Crystal & System & Method & Remark & Result \\
\hline
Si-site C complexed with H in the vicinity of the interface between SiO$_2$ and basal-plane 4H-SiC & depth 5.8 Å in the 4H-SiC, SiO$_2$ on Si-face (0001), interface 1 & r²SCAN & one site in one model; the passivant doesn't stay bonded at the defect; not checked against measurements & binding energy (positive if bound) relative to a free H atom (charge +1 before and after) 3.52 eV; binding energy (positive if bound) relative to a free H atom (charge 0 before and after) 2.04 eV; binding energy (positive if bound) relative to a free H atom (Fermi level at the VBM of 4H-SiC) 3.16 eV; binding energy (positive if bound) relative to a free H atom (Fermi level at mid-gap of 4H-SiC) 2.04 eV \\
W_Ga + H near the interface of amorphous SiO$_2$ on amorphous InGaZnO$_4$ & d$_{int}$ = 6.1 Å (in a-InGaZnO$_4$, from interface #1) & HISS & one site in one model; includes a wider rearrangement of the stack; not checked against measurements & binding energy (positive if bound) relative to a free H atom (charge +2 before and after) 2.36 eV; binding energy (positive if bound) relative to a free H atom (Fermi level at the CBM of amorphous InGaZnO4) 2.36 eV \\
V_O–H complex near the a-Al$_2$O$_3$/a-InGaZnO$_4$ interface & d$_{int}$ = 6.6 Å (in a-InGaZnO$_4$, from interface #2) & HISS & one site in one model; a lower structure may be missing; the passivant doesn't stay bonded at the defect; includes a wider rearrangement of the stack; not checked against measurements & binding energy (positive if bound) relative to a free H atom (charge +2 before and after) 2.07 eV; binding energy (positive if bound) relative to a free H atom (Fermi level at the VBM of amorphous InGaZnO4) 6.26 eV; binding energy (positive if bound) relative to a free H atom (Fermi level at mid-gap of amorphous InGaZnO4) 4.49 eV \\
V_O–H complex near the a-Al$_2$O$_3$/a-InGa$_3$Zn$_2$O$_8$ interface & d$_{int}$ = 0.3 Å (in a-InGa$_3$Zn$_2$O$_8$, from interface #1) & HISS & one site in one model; not checked against measurements & binding energy (positive if bound) relative to a free H atom (charge +1 before and after) 3.15 eV; binding energy (positive if bound) relative to a free H atom (Fermi level at the CBM of amorphous InGa3Zn2O8) 2.03 eV \\
V_O–H complex near the a-HfO$_2$/a-InGa$_3$Zn$_2$O$_8$ interface & d$_{int}$ = 2.5 Å (in a-InGa$_3$Zn$_2$O$_8$, from interface #1) & HISS & one site in one model; the passivant doesn't stay bonded at the defect; not checked against measurements & binding energy (positive if bound) relative to a free H atom (charge +1 before and after) 3.10 eV \\
SiO$_2$/Si(001) (model 3) & Si dangling bond (backed by three Si, a centre of the Pb family) with added H near the interface, 0.9 Å on the silicon side of interface no. 1 & HISS & one site in one model; a lower structure may be missing; the same calculation in HSE06 missed its lab check & binding energy (positive if bound) relative to a free H atom (charge 0 before and after) 3.50 eV; binding energy (positive if bound) relative to a free H atom (Fermi level at the VBM of Si) 3.43 eV; binding energy (positive if bound) relative to a free H atom (Fermi level at mid-gap of Si) 3.50 eV; binding energy (positive if bound) relative to a free H atom (Fermi level at the CBM of Si) 3.29 eV \\